Computed values

* solid-phase Mo₂Cl₁₀, molecular crystal, sp. gr. P21/c, Z(primitive) = 4: rev-vdW-DF2 (remark: the crystal's electronic state is unsure) mean Mo-Cl bond length 2.353 Å, shortest intermolecular Cl-Cl contact 3.48 Å, shortest intermolecular Mo-Cl contact 4.21 Å